Simulation summary

Cd substituting for Al (next to 2 As and 2 P) in Al3P2As (Imm2) (1 in 15) was studied in DFT (PBEsol), where its energy of substitution equals 1.84 eV. the ordered Ta$_{0.5}$Nb$_{0.5}$C (010) surface (C2/m) (film thickness 7.9 Å) was studied in r2SCAN meta-GGA, where its work function φ equals 3.80 eV. Within DFT (PBEsol), the ordered Ga$_{0.5}$Al$_{0.5}$P$_{0.5}$Sb$_{0.5}$ (11-20) surface (P3m1) (film thickness 12.3 Å) is found to have an ionization potential of 4.74 eV. Within DFT (PBEsol), the diamond cubic Sn (111) surface (H-capped slab of thickness 15.1 Å) (remark: doubtful) is found to have an electronic DOS in a window of about ±0.2 eV centered on the Fermi energy of 0.023 states/eV per atom. Within PET-OMAD-S (machine-learned potential), neutral sulfur on the lithium site in LiTi$_2$S$_4$ (Fd-3m) (28-atom simulation cell, with respect to the elemental phases) is found to have a defect formation enthalpy ΔH$_f$ of 3.63 eV. Within HSE06 hybrid DFT, the ZrSiC$_2$ (11-20) surface (R3m) (film thickness 4.9 Å) is found to have an E$_{vac}$ − E$_{CBM}$ of 3.39 eV. the SbPbAsO$_6$ (11-20) surface (P312) (film thickness 10.4 Å) was studied in HSE06@PBE, where its ionization potential equals 8.15 eV. Within DFT (PBEsol), a (001) film of CoPd (about 9 Å thick ({311} on the underlying cubic axes), with Ir for the outermost Pd) is found to have a work function φ of 5.47 eV. Within DFT (PBE), Pd substituting for Co in B2 CoAl (Pm-3m) (1 in 16) is found to have a unit-cell parameter a of 2.868 Å, a mean distance between the dopant and its 8 nearest neighbours of 2.551 Å and a relative change in volume per atom of 1.747 %. Within DFT (PBE), the (110) surface of CdZnSb4 (F222) (9.2 Å film) is found to have a γ$_{surf}$ of 0.36 J/m^2. Within DFT (PBEsol), the (11-20) surface of GaAlSb2 (R3m) (8.7 Å film) is found to have an ionization potential of 4.72 eV. the Cr$_2$TiS$_4$ (001) surface (C2/m) (film thickness 10.6 Å) was studied in DFT (PBEsol), where its magnetization M equals 0.41 μB per atom. Within DFT-LDA, the V$_3$B$_4$ (100) surface (Immm) (film thickness 7.4 Å) is found to have a work function φ of 4.85 eV. A neutral oxygen interstitial in TiGeO$_4$ (P-42$_1$m) (24-atom simulation cell, with respect to the elemental phases) was studied in DFT (PBEsol) (remark: doubtful: it includes the strain energy of another functional's geometry), where its defect formation enthalpy ΔH$_f$ equals 1.81 eV. Within rev-vdW-DF2, a sheet of Bi$_3$SbTe$_6$ (Pm) (1 layer thick) is found to have an effective mass of electrons of 0.09 m_0. the L12-ordered Au$_3$Ag (111) surface (film thickness 9.4 Å) was studied in AM05, where its calculated VBM–CBM gap equals 0.00 eV. Within HSE06 hybrid DFT, Zr4Se3S5 (P1) is found to have a calculated VBM–CBM gap of 1.33 eV. Within revPBE, manganese on the copper site in chalcopyrite CuInS$_2$ (substitution level 1/8) (remark: doubtful: it includes the strain energy of another functional's geometry) is found to have an energy of substitution of 0.02 eV. Within PET-OMat-S (machine-learned potential), ordered PbS$_{0.5}$Se$_{0.5}$ (P4/nmm) is found to have a cell volume per atom of 28.6 Å^3/atom. InGa$_2$Al$_3$As$_5$P (Cm) was studied in MACE-MPA-0+D3(BJ) (machine-learned potential), where its longitudinal acoustic velocity (polycrystalline average) equals 5.327 km s⁻¹, its transverse wave speed c$_T$ in a polycrystalline solid equals 2.777 km s⁻¹ and its Debye temperature from elastic constants equals 324.3 K. The (11-20) surface of In5P3As2 (R3m) (4.2 Å film) was studied in DFT (PBEsol), where its E$_{vac}$ − E$_{CBM}$ equals 3.65 eV. Manganese on the iron site in L12-ordered Fe$_3$Pt (dopant: Mn, 16.7%) was studied in r2SCAN+rVV10, where its electronic DOS in a window of about ±0.4 eV centered on the Fermi energy equals 0.719 states/eV per atom, its spin polarization P close to the Fermi level equals -57.79 %, its net spin magnetic moment per cell equals 19.04 Bohr magnetons and its highest spin magnetic moment among all atomic sites equals 3.643 Bohr magnetons. Within r2SCAN meta-GGA, Cu2Sb (P4/nmm) is found to have an electronic DOS in a window of about ±0.4 eV centered on the Fermi energy of 0.283 states/eV per atom. Within PBE+D3(BJ), a sheet of CuSnO$_2$ (P4mm) (3-layer) (remark: doubtful) is found to have a cleavage energy E$_{cl}$ of 0.39 J/m^2. Within DFT (PBEsol), BiSb$_3$Se$_2$Te$_4$ (Cm) (remark: without LO-TO splitting) is found to have a top zone-centre optical mode of 174 cm^-1. Within PET-OMat-S (machine-learned potential), the Fe$_4$Ni (110) surface (I4/m) (film thickness 13.5 Å) is found to have a γ$_{surf}$ of 2.55 J/m^2. A neutral cadmium interstitial in Pd$_5$CdAs (P4/mmm) (periodic cell with 28 atoms) was studied in r2SCAN meta-GGA, where its electronic DOS in a window of about ±0.4 eV centered on the Fermi energy equals 0.276 states/eV per atom. TlIn$_3$S$_4$ (I-42m) was studied in PET-OMat-S (machine-learned potential), where its ΔE$_f$ equals -0.30 eV atom⁻¹. Within DFT (PBE), the ordered LiTa$_{0.5}$Nb$_{0.5}$O$_3$ (010) surface (Amm2) (film thickness 6.6 Å) is found to have an ionization potential of 7.90 eV. Ta substituting for Nb in NbWCN (P3m1) (11.1% Ta) was studied in DFT (PBE), where its electronic DOS in a window of about ±0.4 eV centered on the Fermi energy equals 0.266 states/eV per atom. the ordered Mg$_{0.2}$Cd$_{0.8}$S$_{0.2}$Te$_{0.8}$ (010) surface (Cm) (film thickness 4.6 Å) was studied in DFT-LDA, where its ionization potential equals 5.86 eV. Within DFT (PBEsol), a neutral beryllium vacancy (next to 3 P) in ordered KBeAs$_{0.5}$P$_{0.5}$ (P-6m2) (periodic cell with 24 atoms) is found to have a mean outward NN displacement Δr around the defect of 0.184 Å and a displacement d$_{max}$ of the most displaced host atom of 0.184 Å.